{"compound": "ZrTa2Al4", "space_group": "I4/mmm", "system": "(101) surface, 8.4 Å film", "method": "r2SCAN+SOC", "density of states within about 0.2 eV of the Fermi level [states/eV per atom]": 0.635}
{"compound": "V3W3Cr2", "space_group": "Immm", "system": "(010) surface, 6.4 Å film", "method": "DFT-PBEsol", "density of states within about 0.2 eV of the Fermi level [states/eV per atom]": 1.148}
{"compound": "intermetallic AuAg4In(100) slab", "space_group": "Cmmm", "system": "4.1 Å thick layer", "method": "DFT-PBEsol", "remark": "doubtful", "density of states within about 0.2 eV of the Fermi level [states/eV per atom]": 0.409}
{"compound": "BaNiGe (barium nickel germanide)", "space_group": "P4/nmm", "system": "(100) surface plane, 10.3 Å thick layer", "method": "DFT (LDA)", "density of states within about 0.2 eV of the Fermi level [states/eV per atom]": 0.799}